Computed values

Co4Fe3MnB4 (Amm2)
functional: PET-OMat-S (machine-learned potential)
polycrystalline transverse sound velocity: 4.005 km/s
Debye characteristic temperature from elastic data: 640.6 K

SnAuCu, (001)-oriented film, ~13 Å thick ({001} of the parent tetragonal lattice), outermost Sn replaced by Pb
functional: r2SCAN meta-GGA
remark: doubtful
DOS within ~0.2 eV of E_F: 0.406 states/eV per atom

InGaAlN3 (P3m1), neutral In vacancy (site 2 of 2), 36-atom cell, from the pure elements
functional: DFT (PBEsol)
energy of formation: 5.71 eV

ordered ZnSe0.25S0.75 (P-43m)
functional: AM05
calculated bandgap energy: 2.02 eV